r²SCAN+U predicts that NiTe6O13 (R-3, No. 148) has a heat capacity per unit mass at constant volume and 298 K of 0.382 J/g·K.
r²SCAN gives MgMnVS4 (Imm2, No. 44) a frequency of the highest phonon mode of 392 cm^-1, an average phonon frequency of 226 cm^-1, a Debye characteristic temperature from the first moment of the phonon spectrum of 433 K, a width of the widest forbidden frequency range between phonon bands of 26 cm^-1, a zero-point vibrational energy of 41.9 meV per atom and a heat capacity per unit mass at constant volume and 298 K of 0.606 J/g·K.
r²SCAN gives Sr3SeO6 (P21/c, No. 14) (evaluated at temperature T = 300 K) a cubic-to-harmonic force ratio in percent at classical thermal displacements of 12, a 4ph percentage of the scattering rate of heat-carrying modes of 14 and a tunnelling contribution as a percentage of thermal conductivity of 25.
r²SCAN with spin–orbit coupling predicts that Mg3Nb6O11 (P-3m1) (remark: The undoped crystal's own electrons and holes change the coefficient by 10 μV/K or more up to 10¹⁹ per cm³ at 600 K and up to 10²⁰ at 900 K, and the second set's often at heavier doping and lower temperature too. Those values, of which some even have their sign reversed, hang on the gap, and on giving electrons and holes the same relaxation time. r2SCAN usually makes a gap too narrow. HSE06 gives these bands a gap of 1.20 eV) has a S_undoped(300 K) of -212 μV/K, a S_undoped(600 K) of -98 μV/K and a S_undoped(900 K) of -48 μV/K.